First-principles data

formula, space group, functional, remark, electron effective mass m* [mₑ]
tetragonal AcZn2PN4, I-42m, DFT (PBEsol), -, 0.26
monoclinic Mg2CdZnSeS3, Cm, r2SCAN meta-GGA, -, 0.22
orthorhombic K2PtS2, Cmc21, TASK, -, 0.91
trigonal BaMgSbH, P3m1, DFT-LDA, -, 0.29
monoclinic Li2BiAsO6, C2, WC, -, 0.48
monoclinic SrSeF6, C2/m, AM05, doubtful, 1.32
K2TlAsCl6, R3, rSCAN, -, 0.61
Ba2La4S5O3, Cm, r2SCAN meta-GGA, -, 0.65
trigonal PbSi5C6, P31m, GFN1-xTB (tight binding), -, 0.73
trigonal CsSnTlCl6, P312, DFT (PBEsol), -, 2.05
Cs2Mg2Au2Se3S, Cm, TASK, -, 0.47
monoclinic SnGe3Se8, C2, WC, -, 0.21
MgZnHfO4, Cm, r2SCAN+D3(BJ)-ATM, -, 0.42
monoclinic ScGe2SbSe2S3, Cm, DFT-LDA, -, 0.32
monoclinic Ag3Au3H4F2, Cm, vdW-DF2, -, 0.39
tetragonal RbK3Po2, P-4m2, DFT (PBEsol), -, 0.25
tetragonal Na2TeBr4I2, I4/m, HSE06 hybrid DFT, doubtful, 0.25
tetragonal Sr2BaBN3, P4/mmm, r2SCAN meta-GGA, -, 0.33
trigonal Ba2CdO3, P-3m1, EV93, -, 0.44
monoclinic GaAl3As2PSb, Pm, LAK, -, 0.12
orthorhombic Cd2TiSe2S2, Fmm2, DFT-LDA, -, 0.62
Li2ZnIn2Se4S, Cm, LMBJ, -, 0.30
rhombohedral Li2ScO6Cl, R-3, r2SCAN meta-GGA, -, 1.12
RbLi2H3, Immm, DFT (PBEsol), doubtful, 0.48
orthorhombic FrCs3Cl4, Cmmm, HSE06 hybrid DFT, -, 0.41
SrMg2PAs, P3m1, GLLB-SC, -, 0.41
orthorhombic Sc2Se2Te, Immm, HSE06 hybrid DFT, -, 0.52
triclinic BiSbNb2O8, P-1, r2SCAN meta-GGA, -, 1.73
MgZn2S2Se, I-4m2, WC, -, 0.17
rhombohedral Mg3ZnS2Te2, R3m, DFT-LDA, -, 0.17
monoclinic La4O2Te3S, Cm, r2SCAN meta-GGA, -, 0.53
trigonal NaAgLiRhH6, P3m1, DFT (PBEsol), -, 0.54